We ran rVV10 on Pb4Br4ICl3 in Cm (remark: doubtful: the cell and its end members may not have kept one structure) and found that its mixing energy relative to PbBrI and PbBrCl in the P21/m structure is 25.77 meV/atom.